DFT results

- Ge3Si5 in Amm2, under biaxial strain of +2% in the (100) plane, other dimensions fixed: GFN1-xTB (tight binding) lowest optical phonon at the zone centre (negative if imaginary) 70.73 cm⁻¹